At the PBEsol+DMFT level, Nb2WMo (Fm-3m) shows a largest local d moment surviving at long times in the paramagnet of 0.086 μB, a largest instantaneous d-electron local moment of 1.752 μB and an effective mass enhancement of 1.063. According to PBEsol+DMFT, KCoO2 (P4/nmm) (+1% biaxial strain in the (001) plane) (remark: not the ground state) has a largest local d moment surviving at long times in the paramagnet of 3.661 μB and a largest instantaneous d-electron local moment of 3.699 μB. At the PBEsol+DMFT level, Sc2TiRu3Si3 (Amm2) shows a largest local d moment surviving at long times in the paramagnet of 0.116 μB, a largest instantaneous d-electron local moment of 1.589 μB and an effective mass enhancement of 1.163. According to PBEsol+DMFT, CaNi2SiAs (I4mm) has a largest local d moment surviving at long times in the paramagnet of 0.075 μB, a largest instantaneous d-electron local moment of 0.966 μB and an effective mass enhancement of 1.232. At the PBEsol+DMFT level, Hf3VPt4 (I4mm, tetragonal) shows a largest local d moment surviving at long times in the paramagnet of 0.965 μB, a largest instantaneous d-electron local moment of 2.149 μB and an effective mass enhancement of 1.326. At the PBEsol+DMFT level, CoAuNi (I4mm) shows a largest local d moment surviving at long times in the paramagnet of 1.564 μB and a largest instantaneous d-electron local moment of 1.840 μB. According to PBEsol+DMFT, HfTiAg (P4/nmm, tetragonal) has a largest local d moment surviving at long times in the paramagnet of 0.197 μB, a largest instantaneous d-electron local moment of 1.655 μB and an effective mass enhancement of 1.130. According to PBEsol+DMFT, Ni2PdZn3 (P4/mmm, tetragonal) has a largest local d moment surviving at long times in the paramagnet of 0.051 μB, a largest instantaneous d-electron local moment of 0.883 μB and an effective mass enhancement of 1.173. According to PBEsol+DMFT, Pd4PtAg4 (I4/mmm) (+1% uniaxial strain along [001]) has a largest local d moment surviving at long times in the paramagnet of 0.035 μB, a largest instantaneous d-electron local moment of 0.644 μB and an effective mass enhancement of 1.044. According to PBEsol+DMFT, ZrRhSb (F-43m, cubic) has a largest local d moment surviving at long times in the paramagnet of 0.000 μB and a largest instantaneous d-electron local moment of 1.171 μB. According to PBEsol+DMFT, VTa2 (I4/mmm) has a largest local d moment surviving at long times in the paramagnet of 0.456 μB, a largest instantaneous d-electron local moment of 1.889 μB and an effective mass enhancement of 1.212. At the PBEsol+DMFT level, TiSe2 (titanium diselenide) (Fd-3m, cubic) shows a largest local d moment surviving at long times in the paramagnet of 0.062 μB and a largest instantaneous d-electron local moment of 1.456 μB. At the PBEsol+DMFT level, Cr5S4 (I4/m, tetragonal) (remark: not the ground state) shows a largest local d moment surviving at long times in the paramagnet of 4.051 μB and a largest instantaneous d-electron local moment of 4.176 μB. According to PBEsol+DMFT, Ti2CoP (Amm2) has a largest local d moment surviving at long times in the paramagnet of 0.228 μB, a largest instantaneous d-electron local moment of 1.627 μB and an effective mass enhancement of 1.272. At the PBEsol+DMFT level, Ni6InSb (P-6m2, hexagonal) shows a largest local d moment surviving at long times in the paramagnet of 0.101 μB, a largest instantaneous d-electron local moment of 0.987 μB and an effective mass enhancement of 1.571. According to PBEsol+DMFT, ZrVPb (I4/mmm) (on the lattice of ZrVSb) has a largest local d moment surviving at long times in the paramagnet of 0.575 μB, a largest instantaneous d-electron local moment of 2.011 μB and an effective mass enhancement of 1.387. At the PBEsol+DMFT level, TlVTe3 (C222_1, orthorhombic) shows a largest local d moment surviving at long times in the paramagnet of 0.313 μB and a largest instantaneous d-electron local moment of 1.974 μB. According to PBEsol+DMFT, Fe3GaGe2 (Cmmm, orthorhombic) has a largest local d moment surviving at long times in the paramagnet of 1.294 μB, a largest instantaneous d-electron local moment of 2.058 μB and an effective mass enhancement of 3.281. According to PBEsol+DMFT, MnCN2 (manganese carbodiimide) (P-6m2, hexagonal) has a largest local d moment surviving at long times in the paramagnet of 4.730 μB and a largest instantaneous d-electron local moment of 4.758 μB. According to PBEsol+DMFT, Ta2VC (P6_3/mmc, hexagonal) has a largest local d moment surviving at long times in the paramagnet of 0.840 μB, a largest instantaneous d-electron local moment of 2.099 μB and an effective mass enhancement of 1.478. At the PBEsol+DMFT level, SrCo2Ge2 (Fmmm, orthorhombic) shows a largest local d moment surviving at long times in the paramagnet of 0.151 μB, a largest instantaneous d-electron local moment of 1.401 μB and an effective mass enhancement of 1.291. According to PBEsol+DMFT, LiCaCoH6 (F-43m, cubic) ((110) plane strained biaxially by +1%) has a largest local d moment surviving at long times in the paramagnet of 0.000 μB and a largest instantaneous d-electron local moment of 1.184 μB. According to PBEsol+DMFT, CsCl-type rhodium aluminide ((110) plane strained biaxially by -3%) has a largest local d moment surviving at long times in the paramagnet of 0.027 μB, a largest instantaneous d-electron local moment of 1.109 μB and an effective mass enhancement of 1.068. At the PBEsol+DMFT level, Nb2Co3Cu (R-3m, rhombohedral) shows a largest local d moment surviving at long times in the paramagnet of 0.281 μB, a largest instantaneous d-electron local moment of 1.763 μB and an effective mass enhancement of 1.406. According to PBEsol+DMFT, TiSe3 (titanium triselenide) (P2_1/m, monoclinic) has a largest local d moment surviving at long times in the paramagnet of 0.008 μB and a largest instantaneous d-electron local moment of 1.508 μB. At the PBEsol+DMFT level, Au2AgNiIn2 (C2) shows a largest local d moment surviving at long times in the paramagnet of 0.148 μB, a largest instantaneous d-electron local moment of 0.990 μB and an effective mass enhancement of 1.359. According to PBEsol+DMFT, Hf3FeCo2Pt6 (C2/m, monoclinic) has a largest local d moment surviving at long times in the paramagnet of 2.142 μB and a largest instantaneous d-electron local moment of 2.457 μB. At the PBEsol+DMFT level, Pd3FeCu2 (P4/mmm, tetragonal) shows a largest local d moment surviving at long times in the paramagnet of 2.962 μB and a largest instantaneous d-electron local moment of 3.060 μB. At the PBEsol+DMFT level, MoSi2-type Ti2Pd (I4/mmm, tetragonal) shows a largest local d moment surviving at long times in the paramagnet of 0.103 μB, a largest instantaneous d-electron local moment of 1.664 μB and an effective mass enhancement of 1.174. At the PBEsol+DMFT level, WTiC (P-3m1, trigonal) shows a largest local d moment surviving at long times in the paramagnet of 0.109 μB, a largest instantaneous d-electron local moment of 1.564 μB and an effective mass enhancement of 1.086. According to PBEsol+DMFT, HfTiVSi6 (Cm) has a largest local d moment surviving at long times in the paramagnet of 0.200 μB, a largest instantaneous d-electron local moment of 1.870 μB and an effective mass enhancement of 1.119. According to PBEsol+DMFT, Pd3Ga2 (I4/mmm, tetragonal) has a largest local d moment surviving at long times in the paramagnet of 0.012 μB, a largest instantaneous d-electron local moment of 0.727 μB and an effective mass enhancement of 1.021.